Simulation summary

r2SCAN predicts that YWO₄Br [C2/m] has an electron DOS mass m_de of 1.5 m_0, a conduction-band effective DOS at 300 K of 4.5e+19 cm^-3, an energy offset of the second conduction band from the first of 0.43 eV, a m_h* of 1.0 m_0, a hole DOS effective mass of 8.1 m_0 and an effective density of states in the valence band at 300 K of 5.8e+20 cm^-3.

r²SCAN+rVV10 predicts that Nb3SeI4Cl3 [P3m1] has an electron DOS mass m_de of 6.1 m_0, a conduction-band effective DOS at 300 K of 3.8e+20 cm^-3, an energy offset of the second conduction band from the first of 0.68 eV, a m_h* of 8.0 m_0, a hole DOS effective mass of 16 m_0 and an effective density of states in the valence band at 300 K of 1.6e+21 cm^-3.

r2SCAN gives Sr₃TcH₇ (strontium technetium hydride) [P6₃/mmc] an electron DOS mass m_de of 2.0 m_0, a conduction-band effective DOS at 300 K of 7.1e+19 cm^-3, an energy offset of the second conduction band from the first of 0.41 eV, a m_h* of 4.3 m_0, a hole DOS effective mass of 7.4 m_0 and an effective density of states in the valence band at 300 K of 5.1e+20 cm^-3.

r²SCAN+U predicts that yttrium chromite [C2/c] has an electron DOS mass m_de of 0.85 m_0, a conduction-band effective DOS at 300 K of 2e+19 cm^-3, an energy offset of the next same-spin conduction band of 0.27 eV, an energy offset to the CBM of the other spin channel of 0.06 eV, a m_h* of 4.5 m_0 and a hole DOS effective mass of 3.7 m_0.

r2SCAN gives stannite copper cadmium germanium selenide [I-42m] an electron DOS mass m_de of 0.040 m_0, a conduction-band effective DOS at 300 K of 2e+17 cm^-3, an energy offset of the second conduction band from the first of 1.79 eV, a m_h* of 0.74 m_0, a hole DOS effective mass of 2.0 m_0 and an effective density of states in the valence band at 300 K of 7.1e+19 cm^-3.

r²SCAN+rVV10 gives Tl₂MnSnSe₄ (thallium manganese tin selenide) [I-42m] an electron DOS mass m_de of 0.42 m_0, a conduction-band effective DOS at 300 K of 6.8e+18 cm^-3, an energy offset of the next same-spin conduction band of 0.83 eV, a m_h* of 0.61 m_0, a hole DOS effective mass of 0.77 m_0 and an effective density of states in the valence band at 300 K of 1.7e+19 cm^-3.

r²SCAN+U predicts that MgVP₂O₇ [P-1] has an electron DOS mass m_de of 0.32 m_0, a conduction-band effective DOS at 300 K of 4.5e+18 cm^-3, an energy offset of the next same-spin conduction band of 0.72 eV, an energy offset to the CBM of the other spin channel of 0.20 eV, a m_h* of 30 m_0 and a hole DOS effective mass of 12 m_0.

r²SCAN+U gives La2NiCoO6 [R-3] an electron DOS mass m_de of 2.3 m_0, a conduction-band effective DOS at 300 K of 8.9e+19 cm^-3, an energy offset of the next same-spin conduction band of 1.41 eV, an energy offset to the CBM of the other spin channel of 0.97 eV, a m_h* of 0.63 m_0 and a hole DOS effective mass of 1.9 m_0.

r²SCAN+rVV10 predicts that Cs₂HfSeS₂ [Cmcm] has an electron DOS mass m_de of 1.6 m_0, a conduction-band effective DOS at 300 K of 4.9e+19 cm^-3, an energy offset of the second conduction band from the first of 0.87 eV, a m_h* of 0.94 m_0, a hole DOS effective mass of 1.7 m_0 and an effective density of states in the valence band at 300 K of 5.5e+19 cm^-3.

r2SCAN predicts that Ba2TbSbO6 [Fm-3m] has an electron DOS mass m_de of 0.40 m_0, a conduction-band effective DOS at 300 K of 6.4e+18 cm^-3, an energy offset of the second conduction band from the first of 0.50 eV, a m_h* of 2.3 m_0, a hole DOS effective mass of 7.4 m_0 and an effective density of states in the valence band at 300 K of 5e+20 cm^-3.

r²SCAN+rVV10 predicts that C₂₀H₃₆BrCuN₄ [I-4m2] has an electron DOS mass m_de of 5.8 m_0, a conduction-band effective DOS at 300 K of 3.5e+20 cm^-3, an energy offset of the second conduction band from the first of 0.00 eV, a hole DOS effective mass of 14 m_0, an effective density of states in the valence band at 300 K of 1.3e+21 cm^-3 and an energy separation between the two highest valence bands of 0.04 eV.

r2SCAN predicts that BZO [R-3] has an electron DOS mass m_de of 0.67 m_0, a conduction-band effective DOS at 300 K of 1.4e+19 cm^-3, an energy offset of the second conduction band from the first of 0.59 eV, a m_h* of 4.7 m_0, a hole DOS effective mass of 13 m_0 and an effective density of states in the valence band at 300 K of 1.2e+21 cm^-3.

r²SCAN+rVV10 gives Na₂Pb₃Cl₈ (sodium lead chloride) [C2/m] an electron DOS mass m_de of 0.75 m_0, a conduction-band effective DOS at 300 K of 1.6e+19 cm^-3, an energy offset of the second conduction band from the first of 0.50 eV, a m_h* of 5.0 m_0, a hole DOS effective mass of 5.5 m_0 and an effective density of states in the valence band at 300 K of 3.2e+20 cm^-3.

r²SCAN+rVV10 gives Na2BaSnTe4 [I-42m] an electron DOS mass m_de of 0.36 m_0, a conduction-band effective DOS at 300 K of 5.3e+18 cm^-3, an energy offset of the second conduction band from the first of 1.72 eV, a m_h* of 0.63 m_0, a hole DOS effective mass of 0.74 m_0 and an effective density of states in the valence band at 300 K of 1.6e+19 cm^-3.

r²SCAN+rVV10 gives HgGaSeBr [P3m1] an electron DOS mass m_de of 0.19 m_0, a conduction-band effective DOS at 300 K of 2.1e+18 cm^-3, an energy offset of the second conduction band from the first of 2.58 eV, a m_h* of 0.70 m_0, a hole DOS effective mass of 1.1 m_0 and an effective density of states in the valence band at 300 K of 2.7e+19 cm^-3.

r2SCAN gives BiTiRuO₆ (bismuth titanium ruthenium oxide) [P312] an electron DOS mass m_de of 3.6 m_0, a conduction-band effective DOS at 300 K of 1.7e+20 cm^-3, an energy offset of the next same-spin conduction band of 0.12 eV, a m_h* of 0.63 m_0, a hole DOS effective mass of 0.60 m_0 and an effective density of states in the valence band at 300 K of 1.2e+19 cm^-3.